1. Mg2NiO4 (Imma), at 600 K: r2SCAN+U frequency below which heat is carried in 100 nm grains (50%) 130 cm-1, frequency below which heat is carried in 100 nm grains (90%) 348 cm-1
2. K3ScP2 (Ibam, No. 72), T = 300 K: r2SCAN+rVV10 frequency below which heat is carried in 100 nm grains (50%) 54 cm-1, frequency below which heat is carried in 100 nm grains (90%) 189 cm-1
3. alpha-VO(SO4) (P4/n), at 300 K: r2SCAN+U+rVV10 frequency below which heat is carried in 100 nm grains (50%) 119 cm-1, frequency below which heat is carried in 100 nm grains (90%) 323 cm-1
4. MgMn2Te4 (Fd-3m), at 300 K: r2SCAN+rVV10 frequency below which heat is carried in 100 nm grains (50%) 42 cm-1, frequency below which heat is carried in 100 nm grains (90%) 84 cm-1
5. MgNiO2 (I4_1/amd, No. 141), T = 300 K: r2SCAN+U frequency below which heat is carried in 100 nm grains (50%) 142 cm-1, frequency below which heat is carried in 100 nm grains (90%) 378 cm-1
6. ordered Mg0.5Zn0.5O (I-42d, No. 122), T = 600 K: r2SCAN frequency below which heat is carried in 100 nm grains (50%) 95 cm-1, frequency below which heat is carried in 100 nm grains (90%) 238 cm-1
7. Zn2Ga2O5 (R3m, No. 160), T = 300 K: r2SCAN frequency below which heat is carried in 100 nm grains (50%) 105 cm-1, frequency below which heat is carried in 100 nm grains (90%) 293 cm-1
8. As2P (C2/m), at 300 K: r2SCAN+rVV10 frequency below which heat is carried in 100 nm grains (50%) 68 cm-1, frequency below which heat is carried in 100 nm grains (90%) 136 cm-1